Simulation summary

1. m-HfO2, Si-on-Hf substitution next to a Lu-on-Hf substitution: PBE0 binding energy (positive if they attract) (Lu_Hf(-1) + Si_Hf(+1) → Lu_Hf–Si_Hf(0)) 0.65 eV, binding energy (positive if they attract) (Lu_Hf(-1) + Si_Hf(0) → Lu_Hf–Si_Hf(-1)) 0.36 eV
2. theta-Al2O3, H interstitial next to a H interstitial: PBE0 binding energy (positive if they attract) (H_i(+1) + H_i(+1) → H_i–H_i(+2)) -0.44 eV, binding energy (positive if they attract) (H_i(-1) + H_i(+1) → H_i–H_i(0)) 1.34 eV, binding energy (positive if they attract) (H_i(-1) + H_i(-1) → H_i–H_i(-2)) -0.10 eV
3. α-quartz SiO2, Hf-on-Si substitution next to a C-on-O substitution: PBE0 (remark: C_O–Hf_Si(-1) has rearranged away from the named sites) binding energy (positive if they attract) (C_O(-1) + Hf_Si(0) → C_O–Hf_Si(-1)) 0.55 eV
4. monoclinic ZrO2, N-on-O substitution next to an Al-on-Zr substitution: PBE0 (remark: the host may rearrange around Al_Zr–N_O(0)) binding energy (positive if they attract) (Al_Zr(-1) + N_O(+1) → Al_Zr–N_O(0)) 1.24 eV